Computed values

| Crystal | Case | Theory | Remark | Result |
|---|---|---|---|---|
| NH$_{2}$/NH-terminated amorphous Si$_{3}$N$_{4}$ (4.3 NH$_{2}$/nm², 4.3 NH/nm²) | reaction N-H* + Si2H6 → N-SiH3* + SiH4, supercell area 1.16 nm², p$_{gas}$ = 10 Pa | transition-state theory on ωB97M-V//r2SCAN+rVV10 | not checked against measurements; its edge-sharing tetrahedra may be unusually reactive; one patch of a glass that a learned potential made; the slab has a lower form; with estimated vibrations | log10(k$_{des}$/s⁻¹) of the gaseous product at 250 °C 12.8 |
| amorphous Ta$_{2}$O$_{5}$ surface with an OH density of 4.7 nm⁻² | reaction [C2H5O]* + Hf(NMe2)4 → NMe2* + [C2H5O]Hf(NMe2)3 (Hf(NMe2)4 = tetrakis(dimethylamido)hafnium) at a full inhibitor layer of ethanol (bound by EtOH + OH* → C2H5O* + H2O; 4.7 per nm²), supercell area 1.27 nm², p$_{gas}$ = 10 Pa | transition-state theory on ωB97M-V//r2SCAN+rVV10 | not checked against measurements; in the adsorbed product the ligand only bridges to the surface; one patch of a glass that a learned potential made; the slab has a lower form; with estimated vibrations | log10(k$_{des}$/s⁻¹) of the gaseous product at 250 °C 11.2 |
| amorphous SiO$_{2}$ surface with an OH density of 4.1 nm⁻² | reaction O-H* + Si3H8 → O-SiH(SiH3)2* + H2, supercell area 1.45 nm², p$_{gas}$ = 10 Pa | transition-state theory on rev-vdW-DF2//r2SCAN+rVV10 | not checked against measurements; one patch of a glass that a learned potential made; the slab has a lower form | log10(k$_{des}$/s⁻¹) of the gaseous product at 250 °C 12.5 |
| amorphous HfO$_{2}$ surface with an OH density of 6.7 nm⁻² | reaction C4H7O2* + H* → nPrCOOH at a full inhibitor layer of butanoic acid (bound by nPrCOOH + OH* → C4H7O2* + H2O; 5.0 per nm²), surface cell area 1.19 nm² | transition-state theory on r2SCAN+rVV10 | this method missed its lab check on layers' densities and losses; one patch of a glass that a learned potential made | log10(k$_{des}$/s⁻¹) of the gaseous product at 250 °C 7.9 |
| clean Ru(0001) surface | reaction [C5H6O2]H* + Ta(NMe2)5 → [C5H6O2]Ta(NMe2)4* + HNMe2 (Ta(NMe2)5 = pentakis(dimethylamido)tantalum) at a full inhibitor layer of acetylacetone (enol) (bound by Hacac → C5H7O2* + ½ H2; 2.5 per nm²), less one molecule per cell,, supercell area 1.57 nm², p$_{gas}$ = 10 Pa | transition-state theory on r2SCAN+rVV10 | not checked against measurements; with estimated vibrations | log10(k$_{des}$/s⁻¹) of the gaseous product at 250 °C 8.2; lg of the reactive collision probability at the surface at 250 °C -4.0 |
| amorphous Al2O3 with 7.2 OH per nm² | reaction O-H* + AlMe3 → O-AlMe2* + CH4 (AlMe3 = trimethylaluminium) at a full inhibitor layer of (dimethylamino)trimethylsilane (bound by SiMe3(NMe2) + H* → SiC3H9* + C2H7N; 2.7 per nm²), 1.11 nm² cell, gas at 10 Pa | transition-state theory on r2SCAN+rVV10 | not checked against measurements; one patch of a glass that a learned potential made; the slab has a lower form; with estimated vibrations | log10(k$_{des}$/s⁻¹) of the gaseous product at 250 °C 12.6; lg of the reactive collision probability at the surface at 250 °C -3.6 |
| clean Cu(111) surface | reaction C6H6N* + NH3 → aniline + NH2* at a full inhibitor layer of aniline (bound by aniline → C6H6N* + ½ H2; 5.4 per nm²), supercell area 1.48 nm², p$_{gas}$ = 10 Pa | transition-state theory on r2SCAN+rVV10 | this method missed its lab check on layers' densities and losses; the reference surface relaxed to a lower form | log10(k$_{des}$/s⁻¹) of the gaseous product at 250 °C 12.0; lg of the reactive collision probability at the surface at 250 °C -9.2 |
| amorphous Si2N2O with 1.7 NH2, 3.4 OH and 3.4 NH per nm² | reaction O-H* + SiMe3(NMe2) → O-SiMe3* + HNMe2 (SiMe3(NMe2) = (dimethylamino)trimethylsilane), 1.18 nm² cell, gas at 10 Pa | transition-state theory on optB88-vdW//r2SCAN+rVV10 | not checked against measurements; its edge-sharing tetrahedra may be unusually reactive; one patch of a glass that a learned potential made; the slab has a lower form | log10(k$_{des}$/s⁻¹) of the gaseous product at 250 °C 12.4 |
| clean Mo(110) surface | reaction C5H7O2* + H2 → Hacac + H* at a full inhibitor layer of acetylacetone (enol) (bound by Hacac → C5H7O2* + ½ H2; 3.3 per nm²), supercell area 1.54 nm², p$_{gas}$ = 10 Pa | transition-state theory on r2SCAN+rVV10 | this method missed its lab check on layers' densities and losses | log10(k$_{des}$/s⁻¹) of the gaseous product at 250 °C 11.1; lg of the reactive collision probability at the surface at 250 °C -9.3 |
| 4H-SiC(0001):H (one Si–H bond per topmost Si) | reaction Si-H* + BuSH → Si-SBu* + H2 (BuSH = butanethiol), supercell area 0.98 nm², p$_{gas}$ = 10 Pa | transition-state theory on ωB97M-V//r2SCAN+rVV10 | not checked against measurements; on the hexagonally stacked one of this polytype's two terraces | log10(k$_{des}$/s⁻¹) of the gaseous product at 250 °C 11.7 |
| hydrogen-terminated silicon (110) surface with one H atom on each topmost Si | reaction Si-H* + SiMe3(NMe2) → Si-SiMe3* + HNMe2 (SiMe3(NMe2) = (dimethylamino)trimethylsilane), supercell area 1.25 nm², p$_{gas}$ = 10 Pa | transition-state theory on ωB97M-V//r2SCAN+rVV10 | not checked against measurements | log10(k$_{des}$/s⁻¹) of the gaseous product at 250 °C 12.9 |
| Ge(100)-(2×1) with H-Ge-Ge-H surface dimers (one H per dimer atom) | reaction Ge-H* + SiMe3(NMe2) → Ge-SiMe3* + HNMe2 (SiMe3(NMe2) = (dimethylamino)trimethylsilane), supercell area 1.28 nm², p$_{gas}$ = 10 Pa | transition-state theory on ωB97M-V//r2SCAN+rVV10 | not checked against measurements | log10(k$_{des}$/s⁻¹) of the gaseous product at 250 °C 13.0 |
| Cu$_{2}$O(100) model of the Cu native oxide, with 5.6 bridging OH sites per nm² | reaction O-H* + CoCp2 → O-Co(C5H5)* + CpH (CoCp2 = bis(cyclopentadienyl)cobalt), supercell area 1.43 nm², p$_{gas}$ = 10 Pa | transition-state theory on optB88-vdW//r2SCAN+rVV10 | not checked against measurements; its electronic state is in doubt | log10(k$_{des}$/s⁻¹) of the gaseous product at 250 °C 12.3 |
| Cl-covered Si$_{0.5}$Ge$_{0.5}$(100)-(2×1) in which both atoms of every dimer carry one Cl each | reaction Cl* + SiH2Cl2 → H* + SiHCl3, supercell area 1.22 nm², p$_{gas}$ = 10 Pa | transition-state theory on optB88-vdW//r2SCAN+rVV10 | not checked against measurements; one random arrangement of the alloy | log10(k$_{des}$/s⁻¹) of the gaseous product at 250 °C 12.9 |
| clean Co(0001) surface | reaction C6H17N2Si* + H2O → SiMe2(NMe2)2 + OH* at a full inhibitor layer of bis(dimethylamino)dimethylsilane (bound by SiMe2(NMe2)2 → SiC6H17N2* + ½ H2; 0.7 per nm²), supercell area 1.47 nm², p$_{gas}$ = 10 Pa | transition-state theory on r2SCAN+rVV10 | this method missed its lab check on layers' densities and losses | log10(k$_{des}$/s⁻¹) of the gaseous product at 250 °C 7.2; lg of the reactive collision probability at the surface at 250 °C -8.5 |
| hydroxylated m-ZrO$_{2}$($\bar{1}$11), bridging OH coverage 4.5 nm⁻² | reaction [C2H3O2]* + Ru(tmm)(CO)3 → [C2H3O2]Ru(tmm)(CO)2* + CO (Ru(tmm)(CO)3 = tricarbonyl(trimethylenemethane)ruthenium) at a full inhibitor layer of acetic acid (bound by AcOH + OH* → C2H3O2* + H2O; 4.5 per nm²), supercell area 1.33 nm², p$_{gas}$ = 10 Pa | transition-state theory on r2SCAN+rVV10 | not checked against measurements; with estimated vibrations | log10(k$_{des}$/s⁻¹) of the gaseous product at 250 °C 10.5; lg of the reactive collision probability at the surface at 250 °C -18.7 |